Computed values

formula  space group  case  theory  remark  result
rhombohedral In2Al5P3As4  R3m  -  DFT-PBEsol  -  polycrystalline transverse sound velocity 3.105 km/s; θ_D^el 361.1 K
Sc2Cu3RhSi4  C222  -  LAK  doubtful: it includes the strain energy of another functional's geometry  formation energy from the elements -0.56 eV/atom
Pt2Mo-type MoNi2  Immm  -  SevenNet-l3i5 (machine-learned potential)  without LO-TO splitting  highest optical phonon frequency at Γ 235 1/cm
hexagonal FeGeN2  P63/mmc  -  hybrid DFT (HSE06)  -  magnetic moment per atom 0.53 μB/atom
monoclinic ordered In0.5Al0.25Ga0.25Te  Cm  -  DFT (r2SCAN)  doubtful  reciprocal of the direction-averaged inverse hole effective mass 0.486 m0
Fr2MoOI5  I4mm  -1.5% uniaxial strain along [110]  DFT (r2SCAN)  not the ground state  magnetic moment per atom 0.11 μB/atom
trigonal Ga2Al2N3P  P3m1  +0.8% biaxial strain in the (0001) plane  rev-vdW-DF2  -  theoretical VBM–CBM gap 0.00 eV
rhombohedral CaHgI2  R-3m  +4.5% biaxial strain in the (11-20) plane  rev-vdW-DF2  -  volume per atom 45.6 Å³ per atom
rhombohedral ordered Zn0.5Mg0.5Se0.25Te0.75  R3m  -  vdW-DF-cx  -  formation energy from the elements -0.66 eV/atom
w-BN  -  +0.5% biaxial strain in the (11-20) plane  DFT-PBEsol  -  strain energy per atom 0.853 meV per atom; average in-plane stress (tensile positive) 5.098 GPa
stannite-type Cu2ZnGeS4  -  +2.4% uniaxial strain along [001], other dimensions held  DFT (r2SCAN)  -  strain energy per atom 3.661 meV per atom; uniaxial stress σ (positive in tension) 2.606 GPa
orthorhombic ordered Cd0.5Hg0.25Zn0.25Te0.75S0.25  Pmm2  -  DFT-PBEsol  -  formation energy from the elements -0.36 eV/atom
In4TeSeS2  Cm  -  PBEsol+D3(BJ)  -  formation energy from the elements -0.48 eV/atom
GeTe  Cmcm  -  DFT (LDA)  doubtful: it relaxed to a cell whose proportions differ from the given one's by over 8%  lowest q = 0 optical phonon frequency ν_opt (minus sign if imaginary) 13.75 1/cm
Mg2Cu2Al  Immm  -  EAM (force field)  -  volume per atom 17.7 Å³ per atom
monoclinic ScSbO4  C2/m  -  optB88-vdW  -  theoretical VBM–CBM gap 2.94 eV